First-principles data

| Crystal | Space group | observed | Theory | Remark | Enthalpy of formation [eV atom⁻¹] |
|---|---|---|---|---|---|
| B4As3P | #215 | - | RPA@r2SCAN | - | -0.23 |
| eta-Cu2Ti4O | - | - | r²SCAN | - | -0.98 |
| AgCu5O2 | #8 | - | r2SCAN+D4 | doubtful: it includes the strain energy of another functional's geometry | -0.23 |
| ordered Zr4Zn0.5Cd1.5O | #1 | - | HSE06 | - | -0.86 |
| SnIn2 | #12 | - | PBEsol | - | 0.00 |
| GaYO3 | #167 | - | HSE06 | - | -2.78 |
| Zr2Hf2SiC2 | #63 | - | PBEsol | - | -0.85 |
| Cu3AgCo3 | #186 | - | MACE-MPA-0 (machine-learned potential) | - | 0.20 |
| KRbAg2O4 | Amm2 | - | PBEsol | - | -0.76 |
| AlNiCoTa | #216 | - | HSE06 | doubtful: it includes the strain energy of another functional's geometry | -0.28 |
| VZnMgO4 | #74 | - | PBEsol | - | -2.23 |
| ordered SrPbSTe0.75Se0.25 | #160 | - | WC | doubtful: it includes the strain energy of another functional's geometry | -1.32 |
| Ni3Sb | #139 | Ni3Sb (δ, Pmmn): formation enthalpy = -0.195 eV/atom | LDA | doubtful: it includes the strain energy of another functional's geometry | -0.12 |
| Bi8PdZnRh2 | #139 | - | r2SCAN-L | - | -0.10 |
| Ti2C | Pnma | - | r²SCAN | - | -0.78 |
| ordered Nb3In0.5Ga0.5 | #200 | - | SCAN | doubtful: it includes the strain energy of another functional's geometry | -0.18 |
| TiHf2Se4Te2 | #8 | - | MS-B86bl | doubtful: it includes the strain energy of another functional's geometry | -1.08 |
| Ru2WNbTa2 | #65 | - | PET-OMAD-S (machine-learned potential) | - | -0.26 |
| ordered Cs0.5K0.5NaTe0.25Se0.75 | #6 | - | r²SCAN | - | -1.27 |
| W2TiSiC4 | P3m1 | - | optB86b-vdW | doubtful: it includes the strain energy of another functional's geometry | 0.20 |
| Zn2BaSi2 | #139 | - | HSE06 | doubtful: it includes the strain energy of another functional's geometry | -0.32 |
| Bi3SbSe4Cl4 | #8 | - | HSE06+D3(BJ) | - | -0.67 |
| Nb2Cu3O8 | #2 | - | r2SCAN+D3(BJ) | not the ground state; doubtful: it includes the strain energy of another functional's geometry | -1.87 |
| SrAs2S6 | #162 | - | r²SCAN | - | -0.39 |
| SnMo3S7Te | #156 | - | r²SCAN | doubtful: it includes the strain energy of another functional's geometry | -0.62 |
| LiCs2Sb | #63 | - | PET-MAD-S 1.6+D3(BJ) (machine-learned potential) | - | -0.60 |
| Cs4Mg2Cd2Sb3As | Fmm2 | - | PBEsol | - | -0.52 |
| H6SeSBr2 | #160 | - | rev-vdW-DF2 | doubtful: it relaxed to a cell whose proportions differ from the given one's by over 8% | -0.22 |
| Cu2V6Ti3Ta | #160 | - | SG4 | doubtful: it includes the strain energy of another functional's geometry | 0.01 |
| Sn3IrLa3Ge2 | #189 | - | PBEsol | - | -0.76 |
| TiV2Sn | P42/mmc | - | PBEsol | - | -0.16 |
| Sn3IrCa | #107 | - | WC | doubtful: it includes the strain energy of another functional's geometry | -0.42 |